Computed values

* OsSi in Pm-3m, +1.5% shear strain between [110] and [001]: DFT-PBEsol lowest optical-branch frequency at the BZ center (negative for an imaginary mode) 230.1 cm^-1
* Zn5S2Se2Te in Imm2: SevenNet-l3i5 (machine-learned potential) lowest optical-branch frequency at the BZ center (negative for an imaginary mode) 42.58 cm^-1
* willemite-II Si3N4 in I-43d, at 16 GPa: SevenNet-0 (machine-learned potential) lowest optical-branch frequency at the BZ center (negative for an imaginary mode) 247.8 cm^-1
* NbHfCN in P4/mmm: rev-vdW-DF2 lowest optical-branch frequency at the BZ center (negative for an imaginary mode) 174.7 cm^-1
* ScInGa2O6 in R3: MACE-MPA-0 (machine-learned potential) lowest optical-branch frequency at the BZ center (negative for an imaginary mode) 139.8 cm^-1
* B1 cesium iodide, ε_biax = +3% in the (001) plane: PBE+D3(BJ)+SOC lowest optical-branch frequency at the BZ center (negative for an imaginary mode) 51.90 cm^-1
* ZrCo2 intermetallic in Fd-3m: EAM (force field) lowest optical-branch frequency at the BZ center (negative for an imaginary mode) 105.1 cm^-1
* HgBe2S3 in P63mc: MACE-MPA-0 (machine-learned potential) lowest optical-branch frequency at the BZ center (negative for an imaginary mode) 27.35 cm^-1
* Y4Se3 (yttrium selenide) in R-3m: WC lowest optical-branch frequency at the BZ center (negative for an imaginary mode) 66.31 cm^-1
* KMoIn2F6 (potassium molybdenum indium fluoride) in Fm-3m: MACE-MPA-0 (machine-learned potential) lowest optical-branch frequency at the BZ center (negative for an imaginary mode) -83.73 cm^-1
* ZrSnS4 (zirconium tin sulfide) in P-3m1: r²SCAN+D3(BJ) lowest optical-branch frequency at the BZ center (negative for an imaginary mode) 27.74 cm^-1
* ordered Mg0.5Zn0.5O in R-3m: DFT-PBE lowest optical-branch frequency at the BZ center (negative for an imaginary mode) 151.2 cm^-1, direction-averaged optical dielectric constant 4.066, long-wavelength index of refraction (isotropic average) 2.017, signed birefringence (nε − nω) -0.015
* K2PdC2 in P-3m1, -1.2% uniaxial strain along [0001]: vdW-DF-cx lowest optical-branch frequency at the BZ center (negative for an imaginary mode) 49.82 cm^-1
* GaAlNP in Pm, [001]–[100] shear strain: +1.5%: DFT-PBE lowest optical-branch frequency at the BZ center (negative for an imaginary mode) 59.08 cm^-1
* Na2YAuF6 (sodium yttrium gold fluoride) in Fm-3m: PET-MAD-S 1.6 (machine-learned potential) lowest optical-branch frequency at the BZ center (negative for an imaginary mode) -139.8 cm^-1
* wurtzite gallium antimonide in P6_3mc, [11-20] axis strained uniaxially by -2.4%: DFT-PBEsol lowest optical-branch frequency at the BZ center (negative for an imaginary mode) 34.90 cm^-1
* CdZnF4 in Cmmm: DFT-PBE lowest optical-branch frequency at the BZ center (negative for an imaginary mode) 51.53 cm^-1
* CoAl3 intermetallic in Pm-3m: DFT-PBEsol lowest optical-branch frequency at the BZ center (negative for an imaginary mode) 150.9 cm^-1
* fluorite-type PtSn2 in Fm-3m: DFT-PBEsol lowest optical-branch frequency at the BZ center (negative for an imaginary mode) 135.9 cm^-1
* CuIn2Sn2 intermetallic in I4/mmm: PET-OMAD-S (machine-learned potential) lowest optical-branch frequency at the BZ center (negative for an imaginary mode) 18.23 cm^-1
* Ca2TiSnO6 in P4/mmm: rigid-ion Morse (force field) lowest optical-branch frequency at the BZ center (negative for an imaginary mode) 72.52 cm^-1
* 211 MAX phase AlNb2C: PET-MAD-S 1.6 (machine-learned potential) lowest optical-branch frequency at the BZ center (negative for an imaginary mode) 86.48 cm^-1
* CdSiCS in P3m1, [0001] axis strained uniaxially by -1.5%: DFT-PBEsol lowest optical-branch frequency at the BZ center (negative for an imaginary mode) 75.87 cm^-1
* gallium nitride (GaN): SevenNet-0 (machine-learned potential) lowest optical-branch frequency at the BZ center (negative for an imaginary mode) 134.7 cm^-1